Compound & Case & Theory & Remark & Result \\
\hline
polar orthorhombic (Pca2_1) Hf$_{0.5}$Zr$_{0.5}$O$_{2}$, Gd on 6.25% of cation sites, Ce on 3.12% of cation sites, compensating O vacancies on 1.56% of O sites & stress-free, one quasi-random Zr15Hf14Gd2CeO63 cell & r2SCAN+rVV10 & - & average volume per cation 34.18 Å³; mean polar displacement of the anions from their fluorite sites 0.263 Å \\
HfO$_{2}$ in the antipolar orthorhombic phase, space group Pbca (No. 61) & clamped to the polar phase's (011) plane at -1% biaxial strain, in its own lowest orientation & r2SCAN+rVV10 & - & average volume per cation 32.59 Å³; mean in-plane stress (tensile positive) -3.5 GPa \\
Sc/V co-substituted Pca2₁ ZrO$_{2}$ (Sc on 6.25% of cation sites, V on 6.25% of cation sites) & stress-free, one quasi-random Zr28Sc2V2O64 cell & r2SCAN+rVV10 & - & average volume per cation 33.86 Å³; mean polar displacement of the anions from their fluorite sites 0.225 Å \\
(Mg, Ta) co-doped layered hexagonal GaN with 33.3% Mg and 16.7% Ta on the cation sites, layers held flat & stress-free, one quasi-random Ga24Mg16Ta8N48 cell & r2SCAN+rVV10 & - & average volume per cation 23.08 Å³; c-to-a ratio 1.274 \\
Cd-doped wurtzite ZnO with Cd on 25% of cation sites & (0001) film at -1% biaxial strain, one quasi-random Zn36Cd12O48 cell & r2SCAN+rVV10 & - & average volume per cation 25.10 Å³; c-to-a ratio 1.633; ⟨u⟩ 0.3763; mean in-plane stress (tensile positive) -1.8 GPa \\
Y:Hf$_{0.5}$Zr$_{0.5}$O$_{2}$ in the antipolar Pbca phase, 6.25 cation% Y, with compensating V_O on 1.56% of O sites & clamped to the polar phase's (001) plane at +2% biaxial strain, in its own lowest orientation, one quasi-random Hf15Zr15Y2O63 cell & r2SCAN+rVV10 & - & average volume per cation 34.27 Å³; mean in-plane stress (tensile positive) 6.7 GPa \\
Mg-doped wurtzite ZnO with Mg on 50% of cation sites & (0001) film at 0% biaxial strain, one quasi-random Zn24Mg24O48 cell & r2SCAN+rVV10 & - & average volume per cation 23.44 Å³; c-to-a ratio 1.581; ⟨u⟩ 0.3853; mean in-plane stress (tensile positive) 0.0 GPa \\
(Y, W)-codoped t-Hf$_{0.5}$Zr$_{0.5}$O$_{2}$ (P42/nmc) with dopants on 12.5% and 6.25% of cation sites, respectively & stress-free, one quasi-random Hf13Zr13Y4W2O64 cell & r2SCAN+rVV10 & the tetragonal cell is distorted, and is tetragonal only on average & average volume per cation 34.26 Å³ \\
polar orthorhombic (Pca21) HfO2 with Mg on 3.12% of the cation sites and compensating vacancies on 1.56% of the O sites & clamped to the polar phase's (111) plane at +2% biaxial strain, in its own lowest orientation, one quasi-random Hf31MgO63 cell & r2SCAN+rVV10 & - & average volume per cation 33.88 Å³; mean in-plane stress (tensile positive) 7.0 GPa \\
wurtzite GaN with Mg on 12.5% of the cation sites and Zr on 12.5% of the cation sites & stress-free, one quasi-random Ga36Mg6Zr6N48 cell, lowest unconstrained path found for polarization reversal in 48 formula units & r2SCAN+rVV10 & - & transition-state cell volume normalised by the number of cation sites 24.38 Å³; ratio of lattice constants c/a at the transition state 1.601; calculated band-gap energy (at the transition state) 1.92 eV \\
Y/Ta co-substituted Pca2₁ ZrO$_{2}$ (Y on 3.12% of cation sites, Ta on 3.12% of cation sites) & stress-free, one quasi-random Zr30YTaO64 cell & r2SCAN+rVV10 & - & average volume per cation 33.96 Å³; mean polar displacement of the anions from their fluorite sites 0.287 Å \\
Ca/Nb co-substituted Pca2₁ Hf$_{0.5}$Zr$_{0.5}$O$_{2}$ (Ca on 6.25% of cation sites, Nb on 12.5% of cation sites) & stress-free, one quasi-random Hf13Zr13Nb4Ca2O64 cell & r2SCAN+rVV10 & - & average volume per cation 33.53 Å³; mean polar displacement of the anions from their fluorite sites 0.284 Å \\
polar orthorhombic (Pca2_1) ZrO$_{2}$, Y on 3.12% of cation sites, Ga on 3.12% of cation sites, compensating O vacancies on 1.56% of O sites & stress-free, one quasi-random Zr30YGaO63 cell, uniform polarization reversal with oxygen crossing the cation planes, through Pbcm & r2SCAN+rVV10 & - & transition-state cell volume normalised by the number of cation sites 33.15 Å³; calculated band-gap energy (at the transition state) 3.86 eV \\
wurtzite-structure GaN containing 16.7 at.% magnesium and 16.7 at.% titanium relative to total cations & (0001) film at -2% biaxial strain, one quasi-random Ga32Mg8Ti8N48 cell & r2SCAN+rVV10 & - & average volume per cation 22.78 Å³; c-to-a ratio 1.660; ⟨u⟩ 0.3739; mean in-plane stress (tensile positive) -7.6 GPa \\
wurtzite GaN with Mg on 4.17% of the cation sites and Si on 4.17% of the cation sites & stress-free, one quasi-random Ga44Mg2Si2N48 cell, uniform polarization reversal through the layered hexagonal structure & r2SCAN+rVV10 & - & transition-state cell volume normalised by the number of cation sites 21.99 Å³; ratio of lattice constants c/a at the transition state 1.410; calculated band-gap energy (at the transition state) 1.93 eV \\
tetragonal (P42/nmc) Hf0.5Zr0.5O2 with Ti on 6.25% of the cation sites & clamped to the polar phase's (111) plane at -3% biaxial strain, in its own lowest orientation, one quasi-random Hf15Zr15Ti2O64 cell & r2SCAN+rVV10 & the tetragonal cell is distorted, and is tetragonal only on average & average volume per cation 33.83 Å³; mean in-plane stress (tensile positive) 0.5 GPa \\
Si-substituted Pca2₁ HfO$_{2}$, 6.25% of cation sites & (111) film at -2% biaxial strain, one quasi-random Hf30Si2O64 cell, uniform polarization reversal through the tetragonal structure & r2SCAN+rVV10 & the tetragonal structure is distorted & transition-state cell volume normalised by the number of cation sites 32.72 Å³; calculated band-gap energy (at the transition state) 5.00 eV \\
antipolar orthorhombic Pbca Hf$_{0.5}$Zr$_{0.5}$O$_{2}$ with an uncompensated oxygen-vacancy concentration of 1.56% of O sites & clamped to the polar phase's (001) plane at -2% biaxial strain, in its own lowest orientation, one quasi-random Hf16Zr16O63 cell & r2SCAN+rVV10 & - & average volume per cation 33.30 Å³; mean in-plane stress (tensile positive) 0.9 GPa \\
wurtzite-structure ZnO containing 4.17 at.% sodium and 4.17 at.% scandium relative to total cations & stress-free, one quasi-random Zn44Na2Sc2O48 cell, uniform polarization reversal through the layered hexagonal structure & r2SCAN+rVV10 & - & transition-state cell volume normalised by the number of cation sites 22.70 Å³; ratio of lattice constants c/a at the transition state 1.293; calculated band-gap energy (at the transition state) 1.46 eV \\
Ga-doped wurtzite Al$_{0.75}$Sc$_{0.25}$N with Ga on 16.7% of cation sites & (0001) film at -2% biaxial strain, one quasi-random Al28Sc12Ga8N48 cell & r2SCAN+rVV10 & - & average volume per cation 22.30 Å³; c-to-a ratio 1.627; ⟨u⟩ 0.3799; mean in-plane stress (tensile positive) -7.5 GPa \\
non-polar orthorhombic (Pbcn) HfO2 with Ca on 3.12% of the cation sites, compensating vacancies on 1.56% of the O sites and uncompensated vacancies on 1.56% of the O sites & stress-free, one quasi-random Hf31CaO62 cell & r2SCAN+rVV10 & - & average volume per cation 36.33 Å³ \\
indium-doped tetragonal HfO$_{2}$ (space group P42/nmc) with In on 6.25% of its cation sites and compensating vacancies on 1.56% of its O sites & clamped to the polar phase's (111) plane at 0% biaxial strain, in its own lowest orientation, one quasi-random Hf30In2O63 cell & r2SCAN+rVV10 & the tetragonal cell is distorted, and is tetragonal only on average & average volume per cation 33.20 Å³; mean in-plane stress (tensile positive) -0.5 GPa \\
Ta/N co-substituted polar orthorhombic ZrO$_{2}$, Ta at 12.5% of the cation sublattice and N at 6.25% of the anion sublattice & stress-free, one quasi-random Zr28Ta4O60N4 cell, uniform polarization reversal with the polar and spacer layers swapping roles & r2SCAN+rVV10 & the band's highest image may be no saddle; another path to the same state is lower & transition-state cell volume normalised by the number of cation sites 36.00 Å³; calculated band-gap energy (at the transition state) 3.93 eV \\
wurtzite-structure ZnO containing 16.7 at.% sodium and 16.7 at.% aluminum relative to total cations & stress-free, one quasi-random Zn32Na8Al8O48 cell, uniform polarization reversal through the layered hexagonal structure & r2SCAN+rVV10 & - & transition-state cell volume normalised by the number of cation sites 22.55 Å³; ratio of lattice constants c/a at the transition state 1.299; calculated band-gap energy (at the transition state) 1.43 eV \\